Computed values

clean Ru(0001), reaction Hf(OtBu)4 → C16H35HfO4* + H* (by C-H scission; Hf(OtBu)4 = tetrakis(tert-butoxo)hafnium) at a full inhibitor layer of aniline (bound by aniline → C6H6N* + ½ H2; 1.9 per nm²), surface cell area 1.57 nm² by r2SCAN+rVV10 → qB(reacting Ru, TS) from Bader charge analysis 0.10 e, qB(reacting C, TS) from Bader charge analysis -0.18 e, qB(reacting H, TS) from Bader charge analysis -0.07 e
non-crystalline InGaZnO4 carrying 6.9 OH per nm² of surface, surface Ga atom (bonded to 5 O; 1.4 Å below the adsorbate-free surface's top heavy atom) beside intact adsorbed Si2Cl6, adsorption density 0.86 nm⁻² by r2SCAN ΔSCF on r2SCAN+rVV10 geometries (remark: its lab check passed, but had no case like this; one small patch, and a learned potential made the glass; the surface is metastable, as it has a lower form; at best metastable, as a reacted form is lower; a bond of the surface opens) → Ga 2p3/2 binding energy shift relative to the substrate peak -0.19 eV, Ga 2p3/2 CLS in the initial-state approximation, relative to the substrate peak -0.61 eV, final-state relaxation term in BE(Ga 2p3/2) − BE(substrate Ga 2p3/2) 0.42 eV
threefold-coordinated Al with a dangling bond (bonded to three N) near Si3N4/Al0.25Ga0.75N interfaces on polar Al0.25Ga0.75N faces, 0.7 Å into the Al0.25Ga0.75N from interface 1, the metal face, (0001), of Al0.25Ga0.75N against Si3N4, total charge 0, reaction: Al• + H2 → Al-H + H by HSE06 (remark: one path at one site in one model; the H2 is bound to the site; the released atom ends up bonded, not free; not checked against measurements) → Ea (forward) 0.55 eV, activation energy for the reverse reaction, Ea,r 1.34 eV, reaction energy ΔEr (EFS − EIS) -0.80 eV
tetragonal NiPdGe [P4/nmm], at the r2SCAN equilibrium geometry by HSE06 → ballistic conductance per unit area across the (001) plane 0.259 ×10¹⁵ S/m², ballistic conductance per unit area across the (100) plane 0.307 ×10¹⁵ S/m², ballistic conductance per unit area across the (110) plane 0.300 ×10¹⁵ S/m², ballistic conductance per unit area across the (101) plane 0.297 ×10¹⁵ S/m², ballistic conductance per unit area across the (111) plane 0.289 ×10¹⁵ S/m²
antipolar orthorhombic ZrO2 (space group Pbca) in which yttrium and gallium substitute for 3.12% and 3.12% of the cations, respectively, and 1.56% of the oxygen sites are left empty to compensate, zero stress, one Zr30YGaO63 special quasirandom structure (SQS) by r2SCAN+rVV10 → Q_Bader(Y), mean 2.25 e, Q_Bader(Zr), mean 2.69 e, Q_Bader(Ga), mean 2.00 e, Q_Bader(O), mean -1.35 e
monolayer MoSe2 supported by a polar CuBiP2Se6 monolayer, 2×2 on 1×1 cells, the polar layer strained to fit by r2SCAN+rVV10 (remark: not checked against measurements) → isotropic in-plane strain imposed on the CuBiP2Se6 layer 0.71 %, magnitude of the electrostatic potential step across a lone CuBiP2Se6 layer on this lattice 0.281 V, isotropic in-plane strain imposed on the MoSe2 layer 0.00 %
S substituting for Si at the (211) twin boundary in C11b WSi2, one solute atom per 0.85 nm² by RPBE (remark: not checked against measurements) → E_seg,min (from a substitutional site in bulk WSi2, negative if bound) -1.21 eV
clean m-ZrO2(-111), surface O atom (bonded to 2 Zr, and to C of the adsorbate; level with the adsorbate-free surface's top heavy atom) beside intact adsorbed acetylacetone (enol), adsorption density 0.75 nm⁻² by HSE06 ΔSCF on r2SCAN+rVV10 geometries (remark: its lab check passed, but had no case like this; at best metastable, as a reacted form is lower) → EB(O 1s) (adsorbate-free surface E_vac = 0, calibrated to one experimental line) 536.12 eV, O 1s binding energy shift relative to the substrate peak 0.94 eV